Task: estimate the PBEsol ΔSCF on r²SCAN+rVV10 geometries result for an S atom (bonded to 2 H, and to 2 Mo of the surface) of intact adsorbed H2S on bare Mo(110) slab (coverage 0.89 per nm²) (remark: at best metastable, as a reacted form is lower).
Answer: S 2p3/2 binding energy (referenced to the Fermi level, calibrated to one measured line) 164.18 eV

Task: estimate the HSE06 ΔSCF on r²SCAN+rVV10 geometries result for an S atom (in F4S, which has no bond to the surface; bonded to 4 F) of reacted SF6 (split into F4S (with no bond to the surface) and 2 × F (on Si)) on hydrogen-passivated Si(100)-2×1 surface with a single H on every dimer atom (coverage 0.85 per nm²) (remark: its lab check passed, but had no case like this; other products may be lower; less sure, as electrons probably drifted into a level that the hole pulls down; a charge-transfer final state, so the main line may lie higher).
Answer: S 2p3/2 core ionization energy (relative to the vacuum level of the surface with no adsorbate, calibrated using one experimental peak) 174.65 eV

Task: estimate the RPBE ΔSCF on r²SCAN+rVV10 geometries result for an S atom (in CH3S; bonded to C, and to 2 Ru of the surface) of reacted MeSH (split into CH3S (on Ru) and H (on Ru)) on bare RuAl(110) (coverage 1.00 per nm²) (remark: its lab check passed, but had no case like this; other products may be lower).
Answer: S 2p3/2 binding energy (referenced to the Fermi level, calibrated to one measured line) 162.37 eV

Q: What does r²SCAN ΔSCF on r²SCAN+rVV10 geometries give for an S atom (in a molecule with no bond to the surface; bonded to H and C; accepting an H bond from O, donating an H bond to O) of intact adsorbed PhSH on am-SiO<sub>2</sub> with a surface OH concentration of 4.1 per nm² (coverage 0.69 per nm²) (remark: its lab check passed, but had no case like this; one small patch, and a learned potential made the glass; the surface is metastable, as it has a lower form)?
A: The S 2p3/2 core ionization energy (relative to the vacuum level of the surface with no adsorbate, calibrated using one experimental peak) is 169.08 eV.